DFT results

[HSE06 on r2SCAN geometries] amorphous gallium zinc oxide with an atomic Ga:Zn ratio of 1:2, Ga atom (bonded to 4 O; 3.10 Å from the defect) at an O vacancy holding one H (charge -1; as H on metal; the missing O was bonded to 1 Ga and 3 Zn; nearest metals Zn at 1.8 Å, Zn at 1.9 Å, Zn at 1.9 Å, Ga at 2.3 Å and Zn at 3.2 Å) (remark: such values missed their lab check; a learned potential made the glass; metals trap two of the electrons, and in HSE06 such forms are almost never as stable as charge +1): ⁷¹Ga quadrupolar coupling constant C_Q = -7.1 MHz